When the (100) face of Rh2YB2C in I4/mmm (5.6 Å film) is calculated with PBEsol, the work function Φ is 4.31 eV.
When a (11-20)-oriented slab of AlCu2Ba (about 13 Å thick (on the ordered crystal's own axes)) is calculated with WC, the work function Φ is 2.60 eV.